PdNi6AgIn4 (space group #25) | GGA-PBE | enthalpy of formation: -0.02 eV per atom